formula & space group & system & theory & strain energy E_s [meV/atom] & direction-averaged in-plane stress σ_ip (positive for tension) [GPa] \\
\hline
ordered PtGe₀.₁₂₅Si₀.₈₇₅ & Pm & biaxially strained by +3% in the (100) plane, cell otherwise fixed & SevenNet-0 (machine-learned potential) & 26.29 & 8.385 \\